Relaxed structures from a DFT study of an adatom of Mn on free-standing monolayer 2H-MoS2

They can include metastable forms and reference structures, such as a clean host or a free molecule. Learned potentials proposed many of the starting structures, and made any amorphous part.

A slab (MnMo36S72, charge +1, net moment 6 μB), relaxed in rev-vdW-DF2:
109
Lattice="19.0201 0 0 -9.5101 16.4719 0 0 0 19" pbc="T T F"
S 0 1.82 7.144
S 3.17 1.829 7.115
S 6.339 1.832 7.096
S 9.511 1.831 7.088
S 12.682 1.832 7.096
S 15.851 1.831 7.115
S -1.588 4.564 7.11
S 1.587 4.563 7.109
S 4.756 4.573 7.096
S 7.925 4.575 7.087
S 11.094 4.575 7.087
S 14.264 4.574 7.096
S -3.172 7.318 7.092
S -0.001 7.312 7.096
S 3.171 7.317 7.092
S 6.341 7.319 7.088
S 9.509 7.319 7.087
S 12.678 7.32 7.089
S -4.759 10.066 7.092
S -1.587 10.065 7.09
S 1.586 10.065 7.09
S 4.758 10.066 7.092
S 7.927 10.064 7.096
S 11.092 10.065 7.096
S -6.352 12.814 7.109
S -3.178 12.816 7.096
S 0 12.814 7.09
S 3.178 12.816 7.096
S 6.351 12.814 7.109
S 9.51 12.809 7.115
S -7.934 15.561 7.144
S -4.764 15.565 7.109
S -1.587 15.559 7.092
S 1.588 15.559 7.091
S 4.765 15.565 7.109
S 7.934 15.561 7.144
Mo 0 -0.001 8.718
Mo 3.18 0.013 8.693
Mo 6.345 0.003 8.667
Mo 9.511 0.002 8.658
Mo 12.676 0.004 8.667
Mo 15.841 0.014 8.693
Mo 1.602 2.746 8.693
Mo 4.764 2.75 8.673
Mo 7.928 2.747 8.659
Mo 11.093 2.747 8.659
Mo 17.418 2.747 8.693
Mo 14.257 2.751 8.673
Mo 0 5.486 8.673
Mo 3.175 5.492 8.667
Mo 6.343 5.491 8.659
Mo 9.51 5.489 8.656
Mo 12.676 5.492 8.659
Mo 15.844 5.493 8.667
Mo -1.587 8.235 8.659
Mo 1.586 8.234 8.659
Mo 4.757 8.234 8.658
Mo 7.925 8.231 8.659
Mo 11.093 8.231 8.659
Mo 14.262 8.235 8.659
Mo -3.172 10.981 8.659
Mo 0 10.981 8.656
Mo 3.172 10.981 8.659
Mo 6.341 10.975 8.667
Mo 9.509 10.969 8.673
Mo 12.678 10.974 8.667
Mo -4.759 13.728 8.673
Mo -1.585 13.728 8.659
Mo 1.586 13.728 8.659
Mo 4.759 13.729 8.673
Mo 7.932 13.71 8.693
Mo 11.088 13.709 8.693
S 6.354 1.834 10.235
S 9.511 1.832 10.227
S 12.667 1.835 10.235
S -1.596 4.595 10.245
S 1.595 4.594 10.245
S 4.766 4.584 10.235
S 7.929 4.577 10.227
S 11.091 4.577 10.227
S 14.254 4.585 10.235
S -3.174 7.327 10.23
S 0 7.326 10.231
S 3.173 7.326 10.23
S 6.341 7.319 10.227
S 9.509 7.315 10.227
S 12.678 7.319 10.228
S -4.752 10.061 10.23
S -1.584 10.067 10.226
S 1.584 10.067 10.225
S 4.751 10.06 10.229
S 7.921 10.05 10.235
S 11.097 10.05 10.235
S -6.329 12.792 10.245
S -3.166 12.809 10.23
S 0 12.811 10.225
S 3.166 12.809 10.23
S 6.329 12.792 10.245
S -4.733 15.556 10.245
S -1.578 15.556 10.229
S 1.579 15.556 10.23
S 4.734 15.556 10.244
S 3.198 1.845 10.26
S 15.823 1.846 10.261
S 0.001 1.872 10.282
S 9.51 12.778 10.26
S -7.888 15.534 10.281
S 7.888 15.535 10.281
Mn -9.509 16.47 11.913

A slab (MnMo36S72, net moment 5 μB), relaxed in rev-vdW-DF2:
109
Lattice="19.0201 0 0 -9.5101 16.4719 0 0 0 19" pbc="T T F"
S -0.002 1.82 7.208
S 3.17 1.83 7.194
S 6.341 1.834 7.188
S 9.51 1.834 7.189
S 12.681 1.83 7.197
S 15.851 1.82 7.209
S -1.585 4.565 7.202
S 1.584 4.573 7.196
S 4.756 4.578 7.194
S 7.925 4.579 7.194
S 11.095 4.578 7.195
S 14.266 4.573 7.198
S -3.171 7.318 7.196
S 0.001 7.318 7.195
S 3.173 7.321 7.198
S 6.344 7.324 7.204
S 9.507 7.324 7.205
S 12.677 7.321 7.199
S -4.761 10.066 7.196
S -1.585 10.063 7.19
S 1.59 10.066 7.196
S 4.765 10.069 7.212
S 7.926 10.072 7.224
S 11.084 10.069 7.213
S -6.345 12.814 7.199
S -3.17 12.81 7.186
S 0 12.81 7.186
S 3.174 12.814 7.199
S 6.35 12.815 7.236
S 9.499 12.815 7.236
S 7.924 15.539 7.236
S -7.92 15.561 7.194
S -4.756 15.56 7.19
S -1.585 15.559 7.186
S 1.587 15.56 7.191
S 4.752 15.561 7.198
Mo 3.175 0.002 8.765
Mo 6.342 0.003 8.755
Mo 9.508 0.002 8.755
Mo 12.675 0.002 8.767
Mo 1.588 2.746 8.765
Mo 4.758 2.746 8.759
Mo 7.925 2.746 8.758
Mo 11.093 2.746 8.761
Mo 14.262 2.745 8.768
Mo 17.435 2.737 8.775
Mo -3.17 5.489 8.766
Mo 0 5.489 8.765
Mo 3.17 5.489 8.763
Mo 6.34 5.489 8.765
Mo 9.51 5.489 8.766
Mo 12.68 5.489 8.765
Mo -4.754 8.235 8.764
Mo -1.585 8.235 8.761
Mo 1.584 8.235 8.763
Mo 4.754 8.232 8.772
Mo 7.925 8.232 8.78
Mo 11.096 8.232 8.773
Mo -6.34 10.982 8.771
Mo -3.169 10.981 8.758
Mo -0.001 10.981 8.758
Mo 3.17 10.982 8.77
Mo 6.341 10.972 8.795
Mo 9.509 10.974 8.796
Mo -4.748 13.729 8.757
Mo -1.585 13.727 8.753
Mo 1.578 13.729 8.758
Mo 4.744 13.749 8.773
Mo 7.925 13.723 8.814
Mo -7.916 13.753 8.77
Mo -9.486 16.456 8.775
Mo 6.319 16.46 8.78
S 0.01 1.828 10.338
S 3.177 1.834 10.331
S 6.342 1.829 10.326
S 9.507 1.83 10.326
S 12.673 1.834 10.333
S 15.841 1.831 10.341
S -1.584 4.574 10.335
S 1.585 4.575 10.333
S 4.755 4.572 10.331
S 7.925 4.571 10.331
S 11.095 4.573 10.332
S 14.265 4.576 10.334
S -3.168 7.321 10.332
S -0.001 7.321 10.331
S 3.165 7.316 10.334
S 6.337 7.311 10.341
S 9.513 7.311 10.341
S 12.685 7.317 10.335
S -4.749 10.067 10.331
S -1.585 10.067 10.326
S 1.579 10.066 10.331
S 4.739 10.054 10.347
S 11.111 10.055 10.348
S -6.324 12.819 10.33
S -3.166 12.812 10.324
S -0.005 12.812 10.324
S 3.151 12.817 10.332
S -4.746 15.559 10.327
S -1.585 15.557 10.322
S 1.575 15.558 10.328
S 7.925 10.051 10.364
S 6.284 12.801 10.395
S 9.565 12.802 10.4
S -7.905 15.566 10.358
S 4.736 15.565 10.359
S 7.925 15.567 10.427
Mn 7.924 13.739 11.814

A slab (MnMo36S72, charge -1, net moment 2 μB), relaxed in rev-vdW-DF2:
109
Lattice="19.0201 0 0 -9.5101 16.4719 0 0 0 19" pbc="T T F"
S -0.003 1.821 7.422
S 3.166 1.825 7.415
S 6.339 1.83 7.408
S 9.512 1.83 7.408
S 12.684 1.825 7.415
S 15.853 1.821 7.422
S -1.585 4.571 7.407
S 1.583 4.575 7.405
S 4.755 4.576 7.407
S 7.925 4.578 7.408
S 11.095 4.576 7.407
S 14.267 4.575 7.405
S -3.17 7.321 7.401
S 0 7.321 7.401
S 3.17 7.323 7.405
S 6.343 7.327 7.415
S 9.507 7.327 7.415
S 12.68 7.323 7.405
S -4.759 10.069 7.407
S -1.585 10.066 7.401
S 1.589 10.069 7.407
S 4.762 10.074 7.422
S 7.925 10.068 7.435
S 11.088 10.074 7.422
S -6.35 12.814 7.422
S -3.172 12.811 7.405
S 0.001 12.811 7.405
S 3.18 12.814 7.422
S -7.926 15.557 7.434
S -4.762 15.557 7.415
S -1.585 15.557 7.407
S 1.592 15.557 7.415
S 4.756 15.556 7.435
S 6.36 12.824 7.484
S 9.489 12.824 7.484
S 7.925 15.534 7.484
Mo 0.024 0.005 9.004
Mo 3.172 0.002 8.994
Mo 6.341 0 8.976
Mo 9.509 0 8.976
Mo 12.678 0.002 8.994
Mo 15.827 0.005 9.004
Mo -1.585 2.75 8.986
Mo 4.755 2.747 8.976
Mo 7.925 2.746 8.974
Mo 11.095 2.747 8.976
Mo 1.585 2.754 8.979
Mo 14.265 2.753 8.979
Mo -3.169 5.494 8.971
Mo -0.001 5.494 8.971
Mo 3.168 5.492 8.972
Mo 6.339 5.491 8.976
Mo 9.511 5.491 8.976
Mo 12.682 5.492 8.972
Mo -4.752 8.236 8.971
Mo -1.585 8.236 8.969
Mo 1.582 8.236 8.971
Mo 4.748 8.233 8.979
Mo 7.925 8.234 8.994
Mo 11.102 8.233 8.979
Mo -6.336 10.98 8.986
Mo -3.168 10.979 8.971
Mo -0.002 10.979 8.971
Mo 3.166 10.98 8.986
Mo 6.348 10.959 9.004
Mo 9.502 10.959 9.004
Mo -7.909 13.745 9.004
Mo -4.748 13.723 8.979
Mo -1.585 13.724 8.972
Mo 1.578 13.723 8.979
Mo 4.739 13.745 9.004
Mo 7.924 13.727 9.052
S 3.172 1.84 10.549
S 6.341 1.831 10.541
S 9.509 1.831 10.541
S 12.678 1.84 10.549
S -1.585 4.585 10.543
S 1.583 4.585 10.542
S 4.753 4.577 10.541
S 7.925 4.575 10.541
S 11.098 4.577 10.541
S 14.267 4.585 10.542
S -3.167 7.323 10.539
S -0.003 7.323 10.539
S 3.162 7.318 10.542
S 6.333 7.315 10.549
S 9.517 7.315 10.549
S 12.688 7.318 10.542
S -4.747 10.062 10.543
S -1.585 10.063 10.539
S 1.577 10.062 10.543
S -3.163 12.806 10.542
S -0.007 12.806 10.542
S -4.746 15.554 10.549
S -1.585 15.554 10.541
S 1.576 15.554 10.549
S 0.009 1.85 10.555
S 15.841 1.85 10.555
S 4.742 10.049 10.555
S 11.107 10.049 10.555
S 7.925 10.051 10.582
S -6.319 12.81 10.555
S 3.149 12.81 10.555
S -7.911 15.565 10.582
S 4.741 15.565 10.582
S 6.234 12.75 10.724
S 9.616 12.751 10.724
S 7.925 15.68 10.725
Mn 7.925 13.726 11.599
